DFT results

| Formula | Space group | Method | ε1 at 633 nm | Imaginary part of the dielectric function at 633 nm |
|---|---|---|---|---|
| BaSrLa2Se4 | P2/m | r²SCAN+rVV10 | 1.1 | 1.9 |